Calculations on a neutral O vacancy (site 2 of 2) in Li2TaNbO6 (R3) (40-atom cell) with DFT (PBE) yield a mean outward shift of the defect site's first shell of neighbours of 0.058 Å and a largest shift of a host atom of 0.144 Å.

With PBE+D3(BJ), we obtain for a neutral S vacancy defect (site 2 of 5) in ordered Hf₀.₆Zr₀.₄S₂ (P-3m1) (45-atom cell) a mean outward shift of the defect site's first shell of neighbours of 0.314 Å and a largest shift of a host atom of 0.331 Å.

Calculations on neutral Nb on the W site in NbWSe₄ (P-6m2) (24-atom cell) with PBE+D3(BJ) yield a mean outward shift of the defect site's first shell of neighbours of 0.028 Å and a largest shift of a host atom of 0.029 Å.

Calculations on a neutral Li vacancy defect in NaLiNb₂O₆ (R3) (40-atom cell) with DFT-LDA yield a mean outward shift of the defect site's first shell of neighbours of 0.113 Å and a largest shift of a host atom of 0.149 Å.

Calculations on a neutral Mg vacancy (site 1 of 2) in Mg2BiSb3O12 (Cmm2) (36-atom cell) with r2SCAN meta-GGA yield a mean outward shift of the defect site's first shell of neighbours of 0.054 Å and a largest shift of a host atom of 0.096 Å.

With DFT (PBEsol), we obtain for a neutral Si vacancy defect (site 3 of 5) in GeSi₅C₅Sn (P3m1) (36-atom cell) a mean outward shift of the defect site's first shell of neighbours of 0.369 Å and a largest shift of a host atom of 0.435 Å.

Calculations on a neutral Bi vacancy defect (site 1 of 2) in MgBi₂TiO₆ (R3) (30-atom cell) with DFT-LDA yield a mean outward shift of the defect site's first shell of neighbours of 0.137 Å and a largest shift of a host atom of 0.293 Å.

Calculations on neutral W on the Mo site (site 1 of 2) in ordered Mo₀.₇₅W₀.₂₅S₂ (Imm2) (24-atom cell) with r2SCAN+D3(BJ) yield a mean outward shift of the defect site's first shell of neighbours of -0.002 Å and a largest shift of a host atom of 0.007 Å.